DFT results

r2SCAN+D3(BJ) gives La₄In₂O [I4/mmm, No. 139] a density of states within about 0.2 eV of the Fermi level of 0.601 states/eV per atom. DFT-PBEsol gives the (112̄0) surface of MgLaSc₂Pd₄ [R3̄m, No. 166] (9.1 Å thick film) a density of states within about 0.2 eV of the Fermi level of 0.673 states/eV per atom. DFT-r2SCAN predicts that Rh₃Zn [I4/mmm, No. 139] has a density of states within about 0.4 eV of the Fermi level of 0.811 states/eV per atom. DFT-HSE06 gives a neutral native antimony interstitial (Sbᵢ) in HfMoSb₄ [Cm, No. 8] (48 atoms per supercell, pure elements as reference) a formation energy of 4.5 eV. vdW-DF3-opt2 gives BaSrZnAl [R3m, No. 160] a density of states within about 0.2 eV of the Fermi level of 1.132 states/eV per atom and a mean Fermi velocity of 2.275 10⁵ m/s. MACE-MPA-0 (machine-learned potential) gives a neutral gallium vacancy defect (Vac_Ga) (5-fold site) in CaZnGa₃ [I4̄m2, No. 119] (25 atoms per supercell, pure elements as reference) a formation energy of 0.8 eV. DFT-HSE06 gives MgSc₅Se₆ [C2/m, No. 12] a density of states within about 0.4 eV of the Fermi level of 0.428 states/eV per atom. HISS predicts that BiGaO₃ [R3̄, No. 148] has a calculated smallest direct gap of 4.877 eV. WC predicts that Rb₂CoF₆ [Fm3̄m, No. 225] (remark: doubtful: the run may have ended in a false, metastable or unconverged electronic or spin state) has a largest spin moment on one atom of 3.229 μB. WC gives a mercury dopant on a gold site (Hg_Au) in La₂Ni₄AuSb₃ [P4̄m2, No. 115] (1 in every 4 substituted) a density of states within about 0.4 eV of the Fermi level of 0.593 states/eV per atom. vdW-DF2 gives a neutral gallium vacancy defect (Vac_Ga) (site 1 of 4) in ordered GaTe₀.₂₅Se₀.₇₅ [P2₁/m, No. 11] (32 atoms per supercell, pure elements as reference) (remark: doubtful: it includes the strain energy of another functional's geometry) a formation energy of 2.0 eV. DFT-r2SCAN predicts that the (100) surface of Zr₃Cr₂N₅ [C2/m, No. 12] (4.4 Å thick film) (remark: doubtful: the cell isn't fully relaxed) has a surface energy of 2.1 J/m². DFT-r2SCAN predicts that the (11-20) surface of CuInSn [R-3m] (6.7 Å film) has a mean distance to the nearest neighbour of 2.694 Å, a distance between the film's outermost nuclei of 4.715 Å and a shortest distance between two atoms of 2.633 Å. TM gives a lanthanum dopant on a barium site (La_Ba) in Ba₂MgGa₇ [P4̄m2, No. 115] (dopant: La, 25%) (remark: doubtful) a density of states within about 0.4 eV of the Fermi level of 0.322 states/eV per atom. SevenNet-l3i5+D3(BJ) (machine-learned potential) predicts that HfP₂O₆F₂ [P3̄m1, No. 164] (remark: without LO-TO splitting) has a highest zone-center phonon of 1123 cm⁻¹. PET-OMat-S (machine-learned potential) gives Ba₂Au₅As₃ [P4̄m2, No. 115] a volume of 25 Å³ per atom. DFT-PBEsol gives the (112̄0) surface of UCu₂P₂ [P3̄m1, No. 164] (5.8 Å thick film) a spin polarisation near the Fermi level of 96.21 %. DFT-r2SCAN predicts that a neutral silver interstitial (Agᵢ) in rock-salt indium(III) arsenide [Fm3̄m, No. 225] (32-atom simulation cell) (remark: doubtful) has a density of states within about 0.4 eV of the Fermi level of 0.455 states/eV per atom. rMS-RPBEl predicts that a neutral native selenium interstitial (Seᵢ) in ordered Zr₀.₂Ti₀.₈Se₂ [P3̄m1, No. 164] (45 atoms per supercell, pure elements as reference) (remark: doubtful: it includes the strain energy of another functional's geometry) has a formation energy of 2.2 eV. DFT-r2SCAN gives a phosphorus dopant on a sulfur site (P_S) in Pd₃S [Cmcm, No. 63] (dopant: P, 25%) a lattice constant a of 7.326 Å, a lattice constant b of 5.363 Å, a lattice constant c of 6.413 Å, a mean distance from the doped site to its 6 nearest neighbours of 2.312 Å and a change in volume per atom of -0.206 %. DFT-r2SCAN gives CuFeCl₃Br [P1, No. 1] a largest spin moment on one atom of 3.783 μB. DFT-HSE06 predicts that the (101̄0) surface of HfCoAl [P6̄2m, No. 189] (11.8 Å thick film) (remark: doubtful: it includes the strain energy of another functional's geometry) has a surface energy of 2.3 J/m². DFT-HSE06 predicts that a zinc dopant on an aluminum site (Zn_Al) (6-fold site) in a sheet of Al₂S₃ (aluminium sulphide) (1 in every 8 substituted) (remark: doubtful) has an electron affinity of 6.7 eV. DFT-PBEsol predicts that SrAl2 [P6/mmm] has a density of states within about 0.2 eV of the Fermi level of 0.525 states/eV per atom and a mean Fermi velocity of 6.358 10⁵ m/s.